Computed values

AlAs<sub>5</sub>Ga<sub>3</sub>In<sub>2</sub>P (space group R3) by DFT (LDA) (remark: doubtful: it includes the strain energy of another functional's geometry) → alloy formation enthalpy from the R3 parent compounds In<sub>3</sub>Ga<sub>3</sub>PAs<sub>5</sub> and Al<sub>3</sub>Ga<sub>3</sub>PAs<sub>5</sub> -1.242 meV/atom